Computed values

Crystal	Symmetry	Method	Total magnetic moment per atom [μB per atom]
Cu2NiSiO5	C2/m, No. 12	DFT (r2SCAN)	0.00
LiFeOF2	C2/c, No. 15	r²SCAN+U	0.00